When an O dangling bond (backed by one Hf) near the interface of amorphous HfO₂ on monolayer WS₂ (1.4 Å into the amorphous HfO2 from interface 1, total charge 0, reaction: O-H + H′2 → O-H′ + HH′) is calculated with RPBE (remark: one path at one site in one model; more than one step, with one saddle converged; not checked against measurements), the ETS − EIS is 1.60 eV and the back-reaction barrier, Eb,rev is 1.52 eV.
When the breaking of the Ge-H bond by aqueous OH⁻ in germanium modeled as the cluster Ge(GeH₃)₂(OH)-H (with 3 extra explicit water molecules and 1 M etchant, via an associative route) is calculated with LC-ωPBE-D3(BJ)/SMD//B3LYP-D4 (remark: this method missed its lab check; no saddle was found, so a constrained structure stands in for it), the ΔG(isolated reactants → transition state 2) for cleavage of the Ge–H bond at 25 °C is 107.9 kJ/mol.
We ran HSE06 on r2SCAN geometries on a Zn atom (neighbours O at 1.89, 1.94, 2.07, 2.19 and 2.37 Å; nearest metal Ga at 2.92 Å; 3.93 Å from the defect) at interstitial H (charge 0; as H on metal; nearest metals Zn at 1.7 Å, Zn at 1.8 Å, Ga at 3.1 Å, Zn at 3.4 Å and Ga at 3.6 Å) in low-density a-InGaZnO₄ (ρ = 5.53 g/cm³) (remark: a learned potential made the glass; the structure isn't a minimum in HSE06; the isotropic part lacks core polarization; this form is never the stable one in HSE06) and found that its isotropic ⁶⁷Zn hyperfine coupling constant is -12.6 MHz, its zinc-67 principal hyperfine parameter A of smallest magnitude is -10.5 MHz, its ⁶⁷Zn hyperfine principal value (intermediate in magnitude) is -12.4 MHz and its principal ⁶⁷Zn HFCC (largest in magnitude) is -14.9 MHz.
When the reaction Ta(Cp)* → Ta(cyclo[CCHCHCHCH])* + H* on Si-terminated TaSi2(10-12) is calculated with optB88-vdW//rev-vdW-DF2 (remark: the same calculation in rev-vdW-DF2 missed its lab check), the activation energy from the adsorbed reactant is 1.82 eV.
We ran r2SCAN on r2SCAN+rVV10 geometries on an isolated slab with 6 metal-atom layers built from bulk P42/nmc ZrO₂ in the (001) orientation (Miller indices referred to a 3.6 × 3.6 × 5.2 Å cell, 2 HCl adsorbed per 26 Å² surface cell on each side) (remark: not checked against measurements; sensitive to the arrangement of H) and found that its absolute difference in E_vac between the top and bottom surfaces is 0.00 eV.
When the reaction C6H4N3* + H* → benzotriazole at a full inhibitor layer of benzotriazole (bound by benzotriazole + NH2* → C6H4N3* + NH3; 3.4 per nm²) on a-Si₃N₄ surface bearing 4.3 NH₂ groups and 4.3 NH groups per nm² (in-plane cell area 1.16 nm²) is calculated with r2SCAN+rVV10 (remark: this method missed its lab check on layers' densities and losses; its edge-sharing tetrahedra may be unusually reactive; one patch of a glass that a learned potential made; the products lie above the transition state; the saddle may be that of another motion; the slab has a lower form), the reaction barrier is 3.16 eV and the largest step barrier relative to a minimum on the path is 3.33 eV.
When thermal ALD of Rh on Rh(111) from Rh(CH2CHCHCH2)Cp, then HCHO (doses: 10 Pa for 2 s then 100 Pa for 10 s, with 5 s purges) is calculated with a mean-field microkinetic model on RPBE//rev-vdW-DF2 (worse than guessing on published processes) (remark: this model missed its lab check; the precursor already loosens a ligand as it lands; the model has no sink for the precursor's carbon, so any that stays limits growth; no growth of Rh, with solid C favoured; that may be false, as this functional puts deposition too far uphill), the net areal density of Rh atoms added per cycle at 200 °C is 0.00 atoms/nm², the net areal density of Rh atoms added per cycle at 300 °C is 0.00 atoms/nm² and the net areal density of Rh atoms added per cycle at 400 °C is 0.019 atoms/nm².
We ran r2SCAN+rVV10//rev-vdW-DF2 on Si₂Cl₆/NbSi₂(101̄2) (Si-terminated) (remark: the same calculation in rev-vdW-DF2 missed its lab check) and found that its adsorbate binding energy (negative = attractive) is -0.54 eV and its ΔE_form with HCl, SiH₄ and H₂ gases as the energy reference is -5.46 eV.
When 4H-SiC in P6₃mc, no. 186 (4H, hexagonal Si site) is calculated with r2SCAN, the on-site force constant of Si along the softest direction is 25.7 eV/Å², the on-site force constant of Si along the intermediate principal axis is 26.5 eV/Å² and the Si self-force constant along the stiffest principal axis is 26.5 eV/Å².
When the reaction SiMe3(NMe2) → SiMe3* + NMe2* (dissociative adsorption) on bare amorphous HfO2 (1.19 nm² cell) is calculated with r2SCAN+rVV10 (remark: one patch of a glass that a learned potential made), the zero-point correction to the barrier height measured from the adsorbed reactants is -0.03 eV, the zero-point energy of the transition state relative to that of the isolated reactants is -0.03 eV, the zero-point correction to the adsorption energy of the unreacted molecule is 0.00 eV and the zero-point correction to the reaction energy (from the separated reactants to the product) is 0.00 eV.
We ran r2SCAN ΔSCF on r2SCAN+rVV10 geometries on an O atom (bonded to C, and to Al of the surface) of intact adsorbed CoCp(CO)2 on amorphous Al₂O₃ with 7.2 F atoms/nm² (at a coverage of 0.90/nm²) (remark: its lab check passed, but had no case like this; one small patch, and a learned potential made the glass; the surface is metastable, as it has a lower form; a bond of the surface opens) and found that its O 1s binding energy (referenced to the vacuum level of the adsorbate-free surface, calibrated to one measured line) is 540.11 eV, its O 1s BE shift from the substrate signal is 2.39 eV, its initial-state contribution to the O 1s core-level shift relative to the substrate peak is 2.43 eV and its O 1s core-level shift from the substrate line (final-state part only) is -0.04 eV.
When a Si atom (in C3H9O3Si; bonded to 3 C, and to O of the surface) of the adsorbed product of the step O-SiMe3* + O3 → O-SiMe2(CH2-OOOH)* (earlier: SiMe3(NMe2) binds at O-H and loses NMe2 as HNMe2) on silanol-terminated SiO₂ (α-cristobalite, (101) face) with 4.9 single ≡Si–OH sites per nm² (at a coverage of 0.61/nm²) is calculated with r2SCAN on r2SCAN+rVV10 geometries (remark: the product may have lower forms), the Si Bader charge (ground state) is 2.90 e, the QTAIM charge of Si in the presence of the core hole, including the hole's charge is 2.19 e and the adsorbate Bader electron gain in the core-hole state (overstates charge transfer) is 0.20.
We ran RPBE ΔSCF on r2SCAN+rVV10 geometries on a Re atom (bonded to 3 O and C) of gaseous methyltrioxorhenium (ReO3Me) (isolated-molecule calculation) (remark: its lab check passed, but lacked some of these elements; its calibration, in a metal, may not carry over; less sure for a transition metal in a compound) and found that its EB(Re 4f7/2) (E_vac = 0, calibrated to one experimental line) is 52.32 eV.
We ran r2SCAN on Ta in Im3̄m, no. 229 ((112)[1̄1̄1] shear superimposed on a constant hydrostatic tensile stress of 2 GPa, other stress components relaxed, stress and strain relative to the hydrostatic state) and found that its normal strain εn across the shear plane at γ = 1.4% is 0.1 %, its normal strain εn across the shear plane at γ = 3.5% is 0.3 %, its normal strain εn across the shear plane at γ = 7% is 0.6 %, its normal strain εn across the shear plane at γ = 10.5% is 0.9 % and its normal strain εn across the shear plane at γ = 14% is 0.8 %.
We ran HSE06 on the V_F–V_Ca pair in calcium fluoride (CaF₂) in Fm3̄m, no. 225 (lowest-energy structure taken separately for each charge) (remark: an unsure charge correction; not checked against measurements) and found that its dε(-1/-2)/dP, referenced to the VBM is 53 meV/GPa and its pressure derivative of the (-1/-2) level depth below the conduction-band minimum is 23 meV/GPa.
When silicon on a scandium site at an antiphase domain boundary lying on (111) in Al₃Sc intermetallic in Pm3̄m, no. 221 (R = 1/2[11̄0]) is calculated with r2SCAN (VASP), the relaxation volume at a bulk-like site far from the fault plane is -1.4 Å3.